| Crystal | Symmetry | System | Functional | ρ·λ (constant-MFP model, with ρ taken as 3/Tr σ) [×10⁻¹⁶ Ω m²] |
|---|---|---|---|---|
| ScRe2O6 | #14 | structure optimized with r2SCAN, axes chosen so that a > c > b | r2SCAN | 27.1 |